When a vacancy of Ga in beta-Ga2O3 (C2/m) (charge +2, spin 3/2, on the Ga site with 4 O at a mean 1.84 Å, about C1 symmetry, nucleus: Ga with 6 O at 1.92 to 2.09 Å, 2.0 Å from the atom with the most spin) is calculated with r2SCAN on HSE06 geometries (remark: a lower, rearranged state exists; the state is in doubt; the ground state is unsure), the ⁶⁹Ga quadrupole coupling constant is 11.4 MHz and the spin density integrated over the atom's Voronoi cell is -0.008 electrons.
We ran DD-PBE0 on HSE06 geometries on Si on Ga's site next to a vacancy of Ga in wurtzite GaN (P63mc) (charge -1, spin 1/2, about C1 symmetry, nucleus: Ga with 4 N at 1.92 to 1.96 Å, 1.92 Å from the atom with the most spin, the higher in isotropic coupling's size of 2 such) and found that its ⁶⁹Ga quadrupole coupling constant is 12.9 MHz and its spin density integrated over the atom's Voronoi cell is -0.004 electrons.